With vdW-DF, we obtain for a neutral hydrogen interstitial (H_i) in MoWSe4 (P-6m2) (24-atom cell) (remark: doubtful) a net spin moment of the cell of 0.306 μB and a largest spin moment on one atom of 0.065 μB.
Calculations on wurtzite InP (10-10) (P63mc) (10.7 Å film) with PBE+D3 yield a surface energy of 0.70 J/m2. When InP (F-43m) is measured, the surface energy is 0.86 J/m² (single crystal, (110) face, indentation bend fracture).
Calculations on Li4CdP2 (R-3m) with PBE (remark: doubtful) yield an electron effective mass of 0.49 m_e.
With LDA, we obtain for B1 MgO (110) (6.0 Å film) a calculated band gap of 1.96 eV. Experimentally, bulk MgO (Fm-3m) has a band gap of 7.8 eV (direct).
With PET-MAD-S 1.6 (machine-learned potential), we obtain for Pd2SiGe (Pmc21) a formation energy of -0.44 eV/atom.
With PBEsol, we obtain for a gallium atom occupying a germanium lattice site (Ga_Ge) in GeSiO4 (P-421m) (1 in 4) a lattice constant a of 4.317 Å, a lattice constant c of 5.608 Å, a mean distance from the doped site to its 6 nearest neighbours of 1.938 Å and a change in volume per atom of 1.036 %.
With r²SCAN, we obtain for AgCu2Sn (11-20) (P-6m2) (4.1 Å film) a mean distance to the nearest neighbour of 2.499 Å, a distance between the film's outermost nuclei of 2.324 Å and a shortest distance between two atoms of 2.408 Å.
With PBE, we obtain for a (010) film of CoCuSi2 (about 11 Å thick (on the ordered crystal's own axes)) a density of states within about 0.2 eV of the Fermi level of 0.508 states/eV per atom.
With PBEsol, we obtain for the neutral aluminum vacancy (V_Al) in Sc2InAl2N5 (R-3m) (40-atom cell) a mean outward shift of the defect site's first shell of neighbours of 0.119 Å and a largest shift of a host atom of 0.138 Å.
Calculations on a (0001) thin film of ThCd3 (about 10 Å thick, with Ag for the outermost Cd) with PBEsol yield a mean distance to the nearest neighbour of 2.933 Å, a height between the outermost atoms of 7.162 Å and a distance from a replaced site to the nearest atom of the rest of the film of 2.934 Å.
Calculations on FeCo4 (C2/m) with PET-OMat-S (machine-learned potential) yield a bulk modulus of 173 GPa.
With SevenNet-l3i5 (machine-learned potential), we obtain for WSiC2 (P63mc) a lowest optical phonon at the zone centre (negative if imaginary) of 55.24 cm⁻¹.
Calculations on SnSiGe2 (P3m1) with GFN1-xTB (tight binding) yield a highest zone-centre vibration of the computed cell of 327.7 cm⁻¹ and an energy of mixing from SnSi3 and SnGe3 in the P3m1 structure of -76.76 meV/atom.
With PBE, we obtain for a (100) thin film of Ga2PAs (about 8 Å thick ({11-20} on the underlying hexagonal axes), with N for the outermost As) an electron affinity of 4.04 eV.
With PBEsol, we obtain for Co2SbAsSe2 (001) (P21) (5.8 Å film) a mean distance to the nearest neighbour of 2.300 Å, a distance between the film's outermost nuclei of 4.119 Å and a shortest distance between two atoms of 2.235 Å.
Calculations on the (100) surface of SrCu2Sb2 (P4/nmm) (4.5 Å film) with r²SCAN yield a work function of 3.92 eV.